Simulation summary

Formula & Symmetry & System & Theory & Remark & Valence band maximum below the vacuum level [eV] \\
\hline
NbSe₂I₂ & No. 12 & atomically thin sheet, 2-layer & rev-vdW-DF2 & - & 5.29 \\
Li₆S₂Se & No. 139 & (101) surface, 15.8 Å thin film & vdW-DF & - & 5.15 \\
SnCdGe₂O₆ & No. 15 & (010) surface, 10.0 Å thin film & SG4 & - & 5.25 \\
CoTeMoO6 & P21212 & sheet, 2 layers & rVV10 & not the ground state & 6.38 \\
beryllium cadmium sulfide (BeCd₃S₄) & No. 121 & (100) surface, 5.6 Å thin film & r²SCAN+rVV10 & - & 5.97 \\
Ag₂CaGeS₄ & No. 23 & (100) surface, 6.8 Å thin film & rev-vdW-DF2 & - & 5.94 \\
Si₅CGe₄ & No. 8 & (010) surface, 7.5 Å thin film & HSE06 hybrid DFT & - & 4.62 \\
cesium rubidium lanthanum oxide (CsRbLa₂O₄) & No. 187 & (112̄0) surface, 7.4 Å thin film & r²SCAN+D4 & - & 2.90 \\
NiLaO₆I & No. 149 & (112̄0) surface, 7.8 Å thin film & HSE06 hybrid DFT & - & 6.66 \\
PbSnO3 & C2/m & (110) surface, 12.7 Å film & WC & - & 5.29 \\
Bi₄Sb₂S₂Te₇ & No. 1 & atomically thin sheet, 2-layer & rVV10 & doubtful & 5.44 \\
In4PAs3 & Cm & (010) surface, 6.4 Å film & r2SCAN meta-GGA & - & 5.20 \\